DFT results

A Ga atom (with a share of the trapped electrons; neighbours O at 1.92, 1.97 and 1.98 Å; nearest metal Ga at 2.60 Å; 2.16 Å from the defect) at an O vacancy holding one H (charge -1; as H on metal; the missing O was bonded to 1 In, 1 Ga and 1 Zn; nearest metals Zn at 2.0 Å, In at 2.1 Å, Ga at 2.2 Å, Ga at 2.6 Å and Ga at 2.9 Å) in amorphous InGaZnO4 (a-InGaZnO4) was studied in HSE06 on r²SCAN geometries (remark: such values missed their lab check; a learned potential made the glass; it may ionize in a larger cell; metals trap two of the electrons, and in HSE06 such forms are almost never as stable as charge +1), where its nuclear quadrupole coupling constant C_Q of ⁷¹Ga equals -27.6 MHz and its η (EFG) equals 0.67.